Simulation summary

## Sn4Se3Te, sheet, +1.5% biaxial strain in its plane
PBEsol results
energy relative to the unstrained cell: 3.961 meV/atom
mean in-plane stress, positive in tension: 0.885 N/m

## Ba6SnO8 in Fm-3m, -3% (001) biaxial strain
HSE06 results
remark: doubtful: two programs disagree under PBEsol
energy relative to the unstrained cell: 19.54 meV/atom